First-principles data

Task: estimate the ωB97X-D3(BJ) result for the gas-phase formation of Ga(CH$_{3}$)$_{2}$(PH$_{2}$) and CH$_{4}$ from Ga(CH$_{3}$)$_{3}$ and PH$_{3}$ by protonolysis.
Answer: S(products) − S(reactants) at 298 K and 1 bar 0.8 J/(mol K) and reaction zero-point energy change ΔE$_{ZPE}$ 7.3 kJ mol⁻¹

Q: What does ωB97X-D3(BJ) give for the gas-phase abstraction Ga(C2H5)3 + Cl → Ga(C2H4)(C2H5)2 + HCl?
A: The S(products) − S(reactants) at 298 K and 1 bar is 19.4 J/(mol K) and the reaction zero-point energy change ΔE$_{ZPE}$ is -13.7 kJ mol⁻¹.

Task: estimate the ωB97X-D3(BJ) result for the gas-phase formation of SiH$_{3}$CH$_{3}$ and CH$_{4}$ from SiH$_{2}$(CH$_{3}$)$_{2}$ and H$_{2}$ by protonolysis.
Answer: S(products) − S(reactants) at 298 K and 1 bar 14.5 J/(mol K) and reaction zero-point energy change ΔE$_{ZPE}$ 14.4 kJ mol⁻¹

Task: estimate the ωB97X-D3(BJ) result for the gas-phase silylation CoCl2 + SiH2Cl2 → Co(SiHCl2)Cl + HCl (remark: a ground state's spin is unsure; an atom bridges the metal and another atom in the product).
Answer: S(products) − S(reactants) at 298 K and 1 bar 13.6 J/(mol K) and reaction zero-point energy change ΔE$_{ZPE}$ -7.2 kJ mol⁻¹